Calculated properties

The (001) surface of rock-salt ScN (Fm-3m) (6.8 Å film) was studied in LAK (remark: doubtful: it includes the strain energy of another functional's geometry), where its surface energy γ equals 1.30 J m⁻². Within DFT (LDA), BeSnAs2(11-20) (R3m) (7.9 Å film) is found to have a surface energy γ of 0.80 J m⁻². Rb2PdC2(11-20) (P-3m1) (5.5 Å film) was studied in DFT-PBE, where its surface energy γ equals 0.20 J m⁻². RuNiGe2(100) (P2_1) (4.8 Å film) was studied in PET-OMat-S (machine-learned potential), where its surface energy γ equals 1.32 J m⁻². Within DFT-PBE, NbW2(100) (Fmmm) (6.4 Å film) is found to have a surface energy γ of 3.55 J m⁻². HfN(10-10) (P6_3/mmc) (8.1 Å film) was studied in PET-OMat-S (machine-learned potential), where its surface energy γ equals 1.53 J m⁻². Within DFT-r2SCAN, SbPbAsO6(11-20) (P312) (5.2 Å film) is found to have a surface energy γ of 0.73 J m⁻². Within DFT-PBE, ordered Ga0.8Al0.2P(100) (Imm2) (7.8 Å film) is found to have a surface energy γ of 0.78 J m⁻². Within DFT-PBEsol, MgAgN(010) (Pnma) (3.6 Å film) is found to have a surface energy γ of 0.94 J m⁻². The (110) surface of WAlAs (I4mm) (9.3 Å film) was studied in DFT-PBEsol, where its surface energy γ equals 2.01 J m⁻². Within DFT-r2SCAN, SrCu2Sb2(100) (P4/nmm) (6.9 Å film) (remark: doubtful: it includes the strain energy of another functional's geometry) is found to have a surface energy γ of 0.66 J m⁻². Ga3P2As(11-20) (P3m1) (7.8 Å film) was studied in DFT-PBEsol, where its surface energy γ equals 0.78 J m⁻². PdNiGeSi(110) (Pmm2) (7.0 Å film) was studied in DFT-PBE, where its surface energy γ equals 0.77 J m⁻². Within DFT-r2SCAN, Si5C3Ge2(100) (C2) (11.4 Å film) (remark: doubtful: it includes the strain energy of another functional's geometry) is found to have a surface energy γ of 1.84 J m⁻². SrPtSi(001) (P2_13) (6.5 Å film) was studied in PET-MAD-S 1.6 (machine-learned potential), where its surface energy γ equals 1.16 J m⁻². Within SevenNet-l3i5 (machine-learned potential), FePtNi(11-20) (P3m1) (4.0 Å film) is found to have a surface energy γ of 1.42 J m⁻². Within DFT-PBEsol, ordered Hg0.5Zn0.5S(11-20) (R3m) (5.9 Å film) is found to have a surface energy γ of 0.35 J m⁻². InAl2N3(11-20) (P3m1) (9.8 Å film) was studied in PBEsol+D3(BJ) (remark: doubtful: it includes the strain energy of another functional's geometry), where its surface energy γ equals 2.04 J m⁻². NaScZn4N4(100) (P2/m) (17.3 Å film) was studied in DFT-PBEsol, where its surface energy γ equals 0.77 J m⁻². Within DFT-PBEsol, ordered Sc0.5Al0.5N(11-20) (R-3m) (9.1 Å film) is found to have a surface energy γ of 2.81 J m⁻². Within SevenNet-0 (machine-learned potential), the (11-20) surface of In3PAsSb (P3m1) (6.5 Å film) is found to have a surface energy γ of 0.37 J m⁻². The (11-20) surface of CaCu2ZrSn2 (R3m) (4.5 Å film) was studied in MACE-MPA-0 (machine-learned potential), where its surface energy γ equals 1.01 J m⁻². HfTaSi2(11-20) (R-3m) (5.5 Å film) was studied in DFT-PBEsol, where its surface energy γ equals 2.15 J m⁻². rock-salt SrTe(001) (Fm-3m) (13.4 Å film) was studied in WC (remark: doubtful: it includes the strain energy of another functional's geometry), where its surface energy γ equals 0.33 J m⁻².